When LaY2Zn4Si4 (Immm) is calculated with DFT-r2SCAN, the plasma frequency ωp is 3.49 eV, the r.m.s. Fermi speed is 5.68 ×10⁵ m/s, the interconnect figure of merit ρλ is 24.3 ×10⁻¹⁶ Ω m², the minimum plasma frequency is 3.15 eV, the largest principal value of ωp is 3.68 eV and the ρ × λ (best axis) is 22.2 ×10⁻¹⁶ Ω m².

We ran DFT-r2SCAN on Ra2YbRuO6 (Fm-3m) and found that its spacing between the uppermost valence band and the next one of like spin is 0.00 eV.